Simulation summary

Compound  Space group  Functional  Remark  Excess enthalpy over a mechanical mixture of C2 Pb3As2O8 and C2 Ba3As2O8 [meV atom⁻¹]
BaPb2As2O8  P1  r²SCAN  doubtful: it includes the strain energy of another functional's geometry  2.217